Calculated properties

Calculations on orthorhombic Nd$_{2}$NiIrC$_{4}$ (space group #25) with r2SCAN meta-GGA yield a ΔE$_{f}$ of -0.4 eV atom⁻¹.

With r2SCAN meta-GGA, we obtain for triclinic Sr$_{2}$Ca$_{9}$O$_{11}$ (space group #2) a ΔE$_{f}$ of -3.2 eV atom⁻¹.

With r2SCAN meta-GGA, we obtain for HfO2: polar orthorhombic HfO2 with 1 N, 1 Y and 1 H added, and 1 Hf and 1 O removed, in charge state −1, structure 5f472d a total energy change from the initial state of -1.15 eV.

Calculations on ATS-type SiO2 at 270 K and 2 bar with PBE-D3(BJ) yield an energy ΔE above the quartz-type phase of 10.2 kJ/mol per T.

Calculations on a (0001)-oriented surface of trigonal Ba$_{7}$Cu$_{4}$S$_{4}$ (space group #164) with DFT (PBE) yield a surface energy per unit area of 0.2 J/m^2.

With r2SCAN meta-GGA, we obtain for LaCoSi3 (space group I4mm) a ΔE$_{f}$ of -0.6 eV atom⁻¹.

With r2SCAN meta-GGA, we obtain for triclinic Y$_{10}$Mg$_{11}$In$_{12}$O$_{44}$ (space group #1) a net magnetic moment μ of 0.0 μB per atom.

Calculations on ThSn2O4 (space group I4/mmm) with r2SCAN+rVV10 yield a volume of 16 Å3/atom.

Experimentally, Rh2MnGe (Fm-3m) has a saturation moment per atom of 1.16 μB (L2_1 Heusler). Calculations on Heusler Rh$_{2}$MnGe (space group #225) with r2SCAN meta-GGA yield a net magnetic moment μ of 1.3 μB per atom.

Calculations on SiC (polytype 4H, dopant Al, dopant concentration 10^17/cm³, growth temp. 1500 °C, anion share 1) with VASP (PBEsol with hybrid band edges) (remark: in holes, at the solubility limit) yield a log10 doping limit (cm⁻³) of 16.83.

With r2SCAN meta-GGA, we obtain for tetragonal GdCo$_{2}$Ge$_{2}$ (space group #139) a volume of 16 Å3/atom.

Calculations on a (112)-oriented surface of tetragonal LaCu$_{2}$B$_{2}$C (space group #139) with r2SCAN meta-GGA yield a surface energy per unit area of 1.1 J/m^2.

Calculations on cubic Tc$_{3}$As$_{7}$ (space group #229) (compare: mixture) with BEEF-vdW yield an E$_{f}$ (BEEF-vdW) of -0.137 eV atom⁻¹, a standard deviation σ$_{BEEF}$ of the formation energy E$_{f}$ of 0.121 eV atom⁻¹, a spread in the energy relative to the mixture of competing phases of 77 meV/atom and an ensemble fraction with E < E(competing-phase mixture) of 54 %.

Calculations on monoclinic ZnP$_{2}$H$_{2}$ (space group #5) with r2SCAN meta-GGA yield a volume of 16 Å3/atom.

With r2SCAN+rVV10, we obtain for vacancy-ordered double perovskite Cs$_{2}$TeCl$_{6}$ a ΔE$_{f}$ of -1.6 eV atom⁻¹.

Calculations on Li3(TeO3)(OH) (space group P21/m) with r2SCAN+rVV10 yield a crystallographic density D$_{x}$ of 3.48 g/cm^3, an energy above the convex hull of competing phases of -4 meV/atom and an atomisation energy per atom of 4.11 eV atom⁻¹.

With r2SCAN meta-GGA, we obtain for GeO9Si3Sr (space group #188) a volume of 12 Å3/atom.

Calculations on GaSb with 35% AlSb, doped with 10^18.5 cm⁻³ Be, grown at 520 °C with anion share 0.5 with VASP (PBEsol) yield a log10 of the free hole concentration p in cm⁻³ of 18.53 and a chemical potential excess over saturation of -0.323 eV.

With r2SCAN meta-GGA, we obtain for Tm2Ni4InGa (space group Pmm2) a volume of 16 Å3/atom.

Calculations on arsenic-doped ZnTe with a dopant concentration of 10^18.06 cm⁻³, annealed at 500 °C after growth at 1000 °C, an anion share of 0.48 and a hydrogen partial pressure of 10^−1 bar with VASP (PBEsol with hybrid band edges) yield a log10 of the free hole concentration p in cm⁻³ of 17.91, a log10 of the compensating charge concentration in cm⁻³ of 14.99 and a chemical potential excess over saturation of -0.613 eV.

Calculations on orthorhombic Tm$_{2}$Ni$_{4}$InAl (space group #25) with DFT (PBEsol) yield a ΔE$_{f}$ of -0.5 eV atom⁻¹.

With PET-MAD, by classical dynamics, we obtain for orthorhombic SrCaTi$_{2}$O$_{6}$ (space group #26) (element: O, temperature: 1200, vacancies: 2) a log10 of the O tracer diffusion coefficient (or its upper bound) at 1200 K with 2% O vacancies, from MD with a universal interatomic potential of -6.52 cm²/s, a log₁₀ O-ion conductivity (or upper bound) at 1200 K with 2% O vacancies from MD with a universal interatomic potential of -0.95 S/cm and an O diffusion activation energy E$_{a}$ (2% of O sites vacant, MD with a universal MLIP) of 0.48 eV.

With r2SCAN meta-GGA, we obtain for orthorhombic Tm$_{3}$Cu$_{4}$Ge$_{4}$ (space group #71) (remark: 4f moments left out) a net magnetic moment μ of 0.0 μB per atom.

With r2SCAN meta-GGA, we obtain for rhombohedral BaAl$_{3}$ (space group #166) a crystallographic density D$_{x}$ of 3.82 g/cm^3, an energy above the convex hull of competing phases of 77 meV/atom, an atomisation energy per atom of 3.42 eV atom⁻¹ and a N(E$_{F}$) of 0.40 per eV per atom.